{"formula": "MoW3S5Se3", "sg": "Pm, #6", "xc": "rev-vdW-DF2", "lattice constant a [Å]": 5.566, "lattice constant b [Å]": 3.219, "lattice constant c [Å]": 12.74, "density [g/cm³]": 7.600, "mean distance to the nearest neighbour [Å]": 2.445, "β of the conventional cell [°]": 90.46}
{"formula": "ordered Ge0.9Si0.1", "sg": "R3m, #160", "xc": "GFN1-xTB (tight binding)", "elastic constant C44 [GPa]": 31.12, "Poisson's ratio (Hill average)": 0.286, "Vickers hardness (empirical estimate) [GPa]": 5.215, "longitudinal speed of sound in a polycrystal [km/s]": 4.959, "transverse speed of sound in a polycrystal [km/s]": 2.713, "elastic Debye temperature [K]": 311.7}